We ran r2SCAN+rVV10 on the etch step (*Ge)2(*GeCl)GeCl + H2O(g) → (*Ge)2(*GeCl)Ge(OH) + HCl(g) (H2O replacing Cl) on Ge(100)-2×1 with the dangling bond of every dimer atom saturated by one Cl (cell area 1.28 nm²) (remark: this method missed its lab check on barriers) and found that its ΔE‡ relative to the adsorbed reactants is 0.87 eV, its transition-state energy relative to the separated reactants is 0.28 eV, its Ea,rev (from adsorbed products) is 0.03 eV and its maximum energy increase from any state to any later state along the reaction path, counting desorption is 1.14 eV.

When the reaction OH* + tBuCOOH → O2CtBu* + H2O (tBuCOOH = pivalic acid) on non-crystalline Al₂O₃ with 7.2 surface OH groups per square nanometer (surface cell area 1.11 nm²) is calculated with HSE06-D3(BJ)//r2SCAN+rVV10 (remark: r2SCAN+rVV10 missed its lab check on barriers; includes a surface proton's move; one patch of a glass that a learned potential made; the slab has a lower form), the transition-state energy relative to the adsorbed state is 0.37 eV.

We ran r2SCAN+rVV10 on the reaction MoCl5 → MoCl4* + Cl* at a full inhibitor layer of acetic acid (bound by AcOH → C2H3O2* + ½ H2; 5.6 per nm²) on bare TiN(100) (1.78 nm² cell) (remark: not checked against measurements; from a constrained structure, not a true saddle; the adsorbed precursor is ionized, so this holds only at about one per cell) and found that its transition-state energy relative to the adsorbed state is 2.31 eV.

We ran r2SCAN+rVV10 on the reaction O-Hf(NEtMe)3* + H2Se → O-Hf(NEtMe)2(SeH)* + HNEtMe (co-reactant's ligand exchange; following O-H* + Hf(NEtMe)4 → O-Hf(NEtMe)3* + HNEtMe; the grafted Hf is bonded to one O and one OH of the surface) on α-cristobalite SiO2(101) with 4.9 single silanols per nm² (1.63 nm² cell) (remark: this method missed its lab check on barriers; a lower path may exist) and found that its forward reaction barrier from the adsorbed state is 0.56 eV and its transition-state energy relative to the separated reactants is 0.10 eV.

When the reaction N-H* + Mo(PhEt)2 → N-Mo(PhEt)(PhEt·H)* (Mo(PhEt)2 = bis(ethylbenzene)molybdenum) on amorphous Si3N4 with 4.3 NH2 and 4.3 NH per nm² (1.16 nm² cell) is calculated with r2SCAN+rVV10 (remark: this method missed its lab check on barriers; a lower path may exist; crowded by its periodic images; its edge-sharing tetrahedra may be unusually reactive; one patch of a glass that a learned potential made; the slab has a lower form), the transition-state energy relative to the adsorbed state is 1.90 eV.

We ran RPBE//r2SCAN+rVV10 on the reaction SiH2(g) + Cl* → SiH2Cl* (insertion in a surface bond) at a surface Si atom on chlorine-passivated silicon (111) surface (1.15 nm² supercell) (remark: not checked against measurements; other bonds change too; the saddle covers only part of the step; the saddle may be that of another motion) and found that its Ea (relative to an intermediate) is 2.35 eV.

We ran r2SCAN+rVV10 on the reaction HfCp(OMe)3 → Hf(OMe)3* + C5H5* (HfCp(OMe)3 = (cyclopentadienyl)trimethoxohafnium) on bare W(110) (1.13 nm² cell) (remark: this method missed its lab check on barriers) and found that its transition-state energy relative to the adsorbed state is 1.38 eV and its transition-state energy relative to the separated reactants is -2.48 eV.

When the ligand transfer F* + SiCl4 → Cl* + SiFCl3, which hands Cl to the added Al atom (originally bonded to 5 F; already with 2 Cl in place of as many F) on defective α-AlF₃(011̄2) surface with one AlF₃ added as an ad-unit (1.92 nm² supercell) is calculated with r2SCAN+rVV10 (remark: this method missed its lab check on barriers; a higher saddle may lie on the way; the barrier may be largely the molecule's release from another site), the intrinsic barrier from the adsorbed state is 0.77 eV and the transition-state energy relative to the separated reactants is 0.07 eV.

When the reaction OH* + Hacac → acac* + H2O (Hacac = acetylacetone (enol)) on amorphous WO3 with 4.1 OH per nm² (a model of tungsten's native oxide) (1.46 nm² cell) is calculated with rev-vdW-DF2//r2SCAN+rVV10 (remark: r2SCAN+rVV10 missed its lab check on barriers; one patch of a glass that a learned potential made), the transition-state energy relative to the adsorbed state is 1.30 eV and the transition-state energy relative to the separated reactants is 0.38 eV.

We ran r2SCAN+rVV10 on the reaction Si-H* + Ti(OiPr)4 → Si-Ti(OiPr)3* + iPrOH (ligand exchange on a hydrogen-ended surface) on H/Si₀.₅Ge₀.₅(100)-(2×1) with 1 H on every dimer atom (1.22 nm² supercell) (remark: not checked against measurements; crowded by its periodic images; one random arrangement of the alloy) and found that its forward reaction barrier from the adsorbed state is 1.23 eV, its transition-state energy relative to the separated reactants is 0.42 eV and its Ea,rev (from adsorbed products) is 0.46 eV.

We ran RPBE//r2SCAN+rVV10 on the reaction H* + H* → H2(g) (recombinative desorption) at the two atoms of one dimer (Si-H and Si-H) on Si(001)-(2×1)-H surface, one P atom located just below the surface reaction site (2.36 nm² supercell) (remark: r2SCAN+rVV10 missed its lab check on barriers) and found that its activation energy is 2.06 eV and its Ea,rev (from adsorbed products) is 1.10 eV.

When the reaction Hf(NMe2)4 → Hf(NMe2)3* + NMe2* (dissociative adsorption) on clean (010) face of β-Ga₂O₃ (1.37 nm² supercell) is calculated with HSE06-D3(BJ)//r2SCAN+rVV10 (remark: r2SCAN+rVV10 missed its lab check on barriers; a lower path may exist; the saddle may be that of another motion), the forward reaction barrier from the adsorbed state is 0.27 eV, the transition-state energy relative to the separated reactants is -4.80 eV and the reverse reaction barrier is 1.82 eV.

When the reaction C4H7O2* → C4H7O* + O* at a full inhibitor layer of butanoic acid (bound by nPrCOOH → C4H7O2* + ½ H2; 6.3 per nm²) on clean Ru(0001) surface (surface cell area 1.57 nm²) is calculated with rev-vdW-DF2//r2SCAN+rVV10 (remark: r2SCAN+rVV10 missed its lab check on layers' densities and losses), the activation barrier is 1.34 eV.

We ran rev-vdW-DF2//r2SCAN+rVV10 on the reaction CH3Cl(g) → CH3* + Cl* (dissociative adsorption) at two neighbouring top atoms (bare Si and bare Si) on 4H-SiC (0001) surface with the remaining sites H-covered (0.98 nm² supercell) (remark: r2SCAN+rVV10 missed its lab check on barriers; a spin crossing wasn't calculated) and found that its forward reaction barrier from the adsorbed state is 0.19 eV, its reverse reaction barrier is 4.43 eV and its overall reaction barrier, maximum energy rise from any state to a subsequent state is 0.19 eV.

When the reaction CF3C2H4SH → C3H4F3S* + H* (by S-H scission) on clean Mo(110) surface (surface cell area 1.12 nm²) is calculated with optB88-vdW//r2SCAN+rVV10 (remark: r2SCAN+rVV10 missed its lab check on barriers), the transition-state energy relative to the adsorbed state is 0.22 eV and the transition-state energy relative to the separated reactants is -1.47 eV.

We ran HSE06-D3(BJ)//r2SCAN+rVV10 on the reaction Ru(EtCp)* + H2 → RuH* + EtCpH on hydroxylated monoclinic ZrO2(-111), with 4.5 bridging OH per nm², carrying the product of O-H* + Ru(EtCp)2 → O-Ru(EtCp)* + EtCpH (surface cell area 1.33 nm²) (remark: not checked against measurements; a lower path may exist; the precursor's own reaction is doubtful) and found that its transition-state energy relative to the adsorbed state is 1.36 eV and its transition-state energy relative to the separated reactants is 1.14 eV.

When the reaction Mo(CO)5* + H2 → Mo(CO)4(H2)* + CO on a-TiO₂ (4.1 OH nm⁻²) with adsorbed Mo(CO)₅ formed from Mo(CO)₆ by release of CO (surface cell area 1.46 nm²) is calculated with rev-vdW-DF2//r2SCAN+rVV10 (remark: not checked against measurements; one patch of a glass that a learned potential made; the ligand could probably leave far faster unaided), the transition-state energy relative to the adsorbed state is 1.20 eV and the transition-state energy relative to the separated reactants is 1.13 eV.

We ran r2SCAN+rVV10 on the reaction [C6H5N]H* + MoCl5 → [C6H5N]MoCl4* + HCl at a full inhibitor layer of aniline (bound by aniline + OH* → C6H6N* + H2O; 3.6 per nm²) on (0001) surface of wurtzite CoO bearing 5.7 bridging OH groups per square nanometre, representing cobalt native oxide (surface cell area 1.40 nm²) (remark: not checked against measurements; from a constrained structure, not a true saddle; its electronic state is in doubt; the adsorbed precursor is ionized, so this holds only at about one per cell) and found that its transition-state energy relative to the adsorbed state is 0.61 eV.

We ran ωB97M-V//r2SCAN+rVV10 on the reaction aniline → aniline* (which only swaps a proton with the surface) on non-crystalline HfO₂ with 6.7 surface OH groups per square nanometer (surface cell area 1.19 nm²) (remark: r2SCAN+rVV10 missed its lab check on barriers; one patch of a glass that a learned potential made; the saddle may be that of another motion; the step only swaps a proton, and leaves the molecule whole) and found that its transition-state energy relative to the adsorbed state is 1.21 eV and its transition-state energy relative to the separated reactants is -0.29 eV.

We ran PBE0-D3(BJ) on r2SCAN+rVV10 geometries on the reaction Si-O + NH3 → Si-NH2 + H-O of one molecule with one Si-O bond in amorphous Si₄₀O₇₀ cell representing SiOₓ at x = 1.75 (single typical bond, r = 1.63 Å, nearest neighbors 3 O + 1 Si for the attacked Si and 2 Si for the leaving O, θ(Si–O–Si) = 147°) (remark: barely checked against measurements; the glass is a bond-switching model; other bonds change too; probably about 0.2 eV too low, to judge by coupled cluster on molecules; includes the molecule's move from another atom, where it may react more easily; the attacked bond doesn't fully break) and found that its Ea (from the molecule's lowest state next to the bond) is 2.03 eV.

We ran r2SCAN+rVV10 on the reaction Ru(dmbd)(CO)3 → Ru(dmbd)(CO)2* + CO* (dissociative adsorption; dmbd = 2,3-dimethylbutadiene) on bare Co(0001) (0.84 nm² cell) (remark: this method missed its lab check on barriers) and found that its forward reaction barrier from the adsorbed state is 0.17 eV, its transition-state energy relative to the separated reactants is -2.63 eV, its reverse reaction barrier is 0.47 eV and its overall reaction barrier, maximum energy rise from any state to a subsequent state is 0.17 eV.

When the reaction Cu(hfac)2 → Cu(hfac)* + hfac* (Cu(hfac)2 = bis(hexafluoroacetylacetonato)copper) on clean Cu(111) surface (surface cell area 1.48 nm²) is calculated with rev-vdW-DF2//r2SCAN+rVV10 (remark: r2SCAN+rVV10 missed its lab check on barriers; a lower, reacted state exists; the adsorbed molecule has a nearly broken bond), the transition-state energy relative to the adsorbed state is 0.03 eV.

When the reaction O-H* + Mo(cht)(CO)3 → O-Mo(CO)3(cht·H)* (Mo(cht)(CO)3 = tricarbonyl(cycloheptatriene)molybdenum) on Cu2O(100) with 5.6 bridging OH per nm² (a model of copper's native oxide) (1.43 nm² cell) is calculated with HSE06-D3(BJ)//r2SCAN+rVV10 (remark: r2SCAN+rVV10 missed its lab check on barriers; a higher saddle may lie on the way), the transition-state energy relative to the adsorbed state is 1.00 eV and the transition-state energy relative to the separated reactants is -0.08 eV.

When the reaction MoO2Cl2 → MoO2Cl* + Cl* on bare CoSi2(111), ending in a Si-Co-Si trilayer (1.10 nm² cell) is calculated with optB88-vdW//r2SCAN+rVV10 (remark: r2SCAN+rVV10 missed its lab check on barriers; a higher saddle may lie on the way; other bonds change too; the adsorbed molecule has a nearly broken bond), the transition-state energy relative to the adsorbed state is 0.25 eV.

We ran rev-vdW-DF2//r2SCAN+rVV10 on the reaction Hf(NO3)4 → Hf(NO3)3* + NO3* on model native oxide of Mo: a-MoO₃, 4.1 OH nm⁻² (surface cell area 1.46 nm²) (remark: r2SCAN+rVV10 missed its lab check on barriers; a higher saddle may lie on the way; an unconfirmed saddle; one patch of a glass that a learned potential made) and found that its transition-state energy relative to the adsorbed state is 1.30 eV and its transition-state energy relative to the separated reactants is 0.33 eV.